First-principles data

Compound & Case & Theory & Remark & ΔE_form with CH4, H2O and H2 gases as the energy reference [eV] \\
\hline
CH2OH/Ru(0001) with 1.3 EtCp nm⁻² preadsorbed & 1.59 nm² of surface per periodic cell & RPBE//rev-vdW-DF2 & the same calculation in rev-vdW-DF2 missed its lab check on clean surfaces & 1.91 \\